Simulation summary

r2SCAN+rVV10 predicts that Ca and Zr co-doped wurtzite GaN (16.7% and 16.7% of cation sites, respectively) ((0001) film at -2% biaxial strain, one quasi-random Ga32Ca8Zr8N48 cell) (remark: not checked against measurements) has a unit-cell dimension a of 3.288 Å and a c-axis length of 5.398 Å.
r2SCAN+rVV10//rev-vdW-DF2 predicts that the reaction Cu(hfac)(cod)* → Cu(cyclo[CCH2CH2CHCHCH2CH2CH])(hfac)* + H* on Al-terminated θ-CuAl2(001) precovered with 13.7 H per nm² (1.83 nm² cell, cod: 1,5-cyclooctadiene, hfac: hexafluoroacetylacetonate) (remark: the same calculation in rev-vdW-DF2 missed its lab check on clean surfaces' barriers; the barrier may be too high, as the path starts above the reactants' lowest state; the surface itself rearranges; the layer rearranges into a higher form than its reference, and a lower one may exist; may include a further rebuilding of the surface; a lower path, on which other bonds change too, may exist; any barrier to entering the layer is left out) has a transition-state level on the energy profile, with the gas-phase reactant as zero of -0.34 eV.
DFT-HSE06 predicts that Mg replacing In in c-indium sesquioxide (on the 24d site with 6 O neighbours at a mean 2.19 Å) (remark: the host's gap may be too narrow; not checked against measurements) has an ε(+/−) − Ev of 1.22 eV and an Ec − ε(+/−) of 1.39 eV.
PBEsol on r2SCAN geometries predicts that interstitial Ga (Ga(i)) diffusion in tetragonal tungsten silicide (I4/mmm, #139) (remark: not checked against measurements; may not be converged with the cell's size; a lower, disordered structure isn't counted) has a solution energy at the highest saddle point, relative to bulk Ga of 6.81 eV.
r2SCAN-D4/SMD//B3LYP-D4 with no outer waters gives the reaction [Ce(H2O)8]³⁺ + C4H4O5²⁻ ⇌ [Ce(C4H4O5)(H2O)6]⁺ + 2 H2O in aqueous solution (ligand, in any protonation state: L-malate) (remark: the same calculation in ωB97M-V/SMD missed its lab check; the method's mean absolute error on like measurements is 10.1 log units; Ce's f orbital was held fixed, which can move it by several kJ/mol) a binding constant expressed as log10 K at 25 °C of 14.0.
r2SCAN on HSE06 geometries gives As on Ge's site next to Si on Ge's site in rutile GeO2 (P42/mnm) (charge 0, spin 1/2, about C2v symmetry, nucleus: O with 1 Si at 1.78 Å, 1 Ge at 1.93 Å and 1 As at 1.95 Å, 1.95 Å from the atom with the most spin, mean of 2 alike) (remark: this charge is never the stable one) an e²qQ/h for ¹⁷O of 7.78 MHz and a Voronoi spin population of the atom of 0.095 electrons.
LAK on r2SCAN geometries gives an O atom (bonded to 3 Ga at 1.83 to 1.90 Å) in amorphous Ga-Zn oxide (Ga:Zn = 5:1) (defect-free, quenched sample 4) (remark: such values missed their lab check; a learned potential made the glass) an electric quadrupole coupling constant C_Q of the O-17 nucleus of 5.09 MHz.
BEEF-vdW on rev-vdW-DF2 geometries gives an ordered monolayer of the thiol C12H23F3S (R-SH → RS* + ½ H2, R = 12,12,12-trifluorododecyl) on clean RuAl(110) (3.19 molecules per nm², 2 per cell) (remark: this kind of calculation missed its lab check; r2SCAN+rVV10's magnetism here may be an artefact; such changes were mostly too negative) a ΔWF upon coating of 0.00 eV.